First-principles data

r2SCAN meta-GGA predicts that the Mg<sub>In</sub>–P<sub>In</sub> complex in zinc-blende InP in F-43m, No. 216 (charge +1, Cs symmetry, local vibrational mode: the 8th highest of 12 found about its light atoms, in a phonon gap) (remark: further local modes may be missing) has a weight in the mode's kinetic energy distribution (KED) of a single P at 2.27 Å from the defect P, 3rd highest of 3 such atoms of 0.04 and a vibration angle of the defect's Mg atom from a ⟨110⟩ direction of 16 deg.
r2SCAN meta-GGA gives the C<sub>Ge</sub>–N<sub>Ge</sub> complex in diamond-cubic Ge in Fd-3m, No. 227 (at the measured lattice, charge -3, C1 symmetry, local vibrational mode: the 2nd highest of 5, an asymmetric Ge-C-Ge stretch) a mode kinetic energy fraction on the defect C of 0.87, a mode kinetic energy fraction on the defect N of 0.07, a kinetic energy distribution (KED) fraction for one germanium atom 2.05 Å from the defect's carbon of 0.04 and a vibration angle of the defect's C atom from a ⟨111⟩ direction of 18 deg.